formula; system; method; remark; result
zinc-blende ZnS(110), with one H2S for each top Zn, a third of them split into SH and H; "Cl atom (in ClMoO2; bonded to Mo) of the adsorbed product of the step S-H* + MoO2Cl2 → S-MoO2Cl* + HCl, adsorption density 0.82 nm⁻²"; HSE06 ΔSCF on r2SCAN+rVV10 geometries; "its lab check passed, but had no case like this; the surface is metastable, as it has a lower form; the product may have lower forms"; Cl 2p3/2 XPS peak position on a binding-energy scale zeroed at the adsorbate-free surface's vacuum level and calibrated with one measured line 204.22 eV
bare Si(111), with adatoms and rest atoms (2×2); "Cl atom (in Cl3Hf; bonded to Hf; one of 3 alike) of reacted HfCl4 (split into Cl3Hf (on Si) and Cl (on Si)), adsorption density 0.65 nm⁻²"; PBEsol ΔSCF on r2SCAN+rVV10 geometries; "its lab check passed, but had no case like this; the real surface's full reconstruction is left out; other products may be lower"; Cl 2p3/2 XPS peak position on a binding-energy scale zeroed at the adsorbate-free surface's vacuum level and calibrated with one measured line 203.42 eV
amorphous Al₂O₃ surface at a coverage of 7.2 OH per nm²; Cl atom (bonded to Zr, and to Al of the surface) of intact adsorbed ZrCl4, adsorption density 0.90 nm⁻²; r2SCAN ΔSCF on r2SCAN+rVV10 geometries; "its lab check passed, but had no case like this; one small patch, and a learned potential made the glass; the surface is metastable, as it has a lower form; a bond of the surface opens"; Cl 2p3/2 XPS peak position on a binding-energy scale zeroed at the adsorbate-free surface's vacuum level and calibrated with one measured line 203.65 eV
bare (111)-oriented iridium surface; "Cl atom (in Cl2Si; bonded to Si, and to Ir of the surface) of reacted SiHCl3 (split into Cl2Si (on Ir), H (on Ir) and Cl (on Ir)), adsorption density 0.98 nm⁻²"; RPBE ΔSCF on r2SCAN+rVV10 geometries; "its lab check passed, but had no case like this; other products may be lower"; Fermi-referenced Cl 2p3/2 XPS binding energy calibrated to a single measured peak 198.89 eV
AlN(0001) with 3/4 ML of F (1 ML = one per top-layer Al atom); "Cl atom (in Cl3Si; bonded to Si; Cl-Si 1.98 Å; one of 2 alike) of reacted SiCl4 (split into Cl3Si (on F) and Cl (on Al)), adsorption density 1.00 nm⁻²"; r2SCAN ΔSCF on r2SCAN+rVV10 geometries; "its lab check passed, but had no case like this; the slab has an unscreened polarization field; the slab's own field lowers the top's lines by roughly 0.55 eV against the substrate's; other products may be lower"; Cl 2p3/2 XPS peak position on a binding-energy scale zeroed at the adsorbate-free surface's vacuum level and calibrated with one measured line 206.83 eV
NiSi(010) (clean surface, Pnma indexing, b = shortest axis); "Cl atom (bonded to Si; one of 5 alike) of intact adsorbed Si2Cl6, adsorption density 0.89 nm⁻²"; RPBE ΔSCF on r2SCAN+rVV10 geometries; "its lab check passed, but had no case like this; the thin slab distorts; the surface is metastable, as it has a lower form; at best metastable, as a reacted form is lower; a charge-transfer final state, so the main line may lie higher"; Fermi-referenced Cl 2p3/2 XPS binding energy calibrated to a single measured peak 200.62 eV
Si₀.₅Ge₀.₅(100)-2×1 with 1 ML of H (one on every dimer atom); "Cl atom (in Cl2Si; bonded to Si; one of 2 alike) of reacted SiCl2 (inserted into a surface Ge-Si bond), adsorption density 0.82 nm⁻²"; r2SCAN ΔSCF on r2SCAN+rVV10 geometries; "its lab check passed, but had no case like this; one random arrangement of the alloy; other products may be lower"; Cl 2p3/2 XPS peak position on a binding-energy scale zeroed at the adsorbate-free surface's vacuum level and calibrated with one measured line 204.10 eV
clean (1̄11) face of ZrO₂ in the monoclinic phase; Cl atom (bonded to Hf, and to 2 Zr of the surface) of intact adsorbed HfCl4, adsorption density 0.75 nm⁻²; r2SCAN ΔSCF on r2SCAN+rVV10 geometries; "its lab check passed, but had no case like this; partly dissociated, with a bond stretched by over 18%"; Cl 2p3/2 XPS peak position on a binding-energy scale zeroed at the adsorbate-free surface's vacuum level and calibrated with one measured line 203.63 eV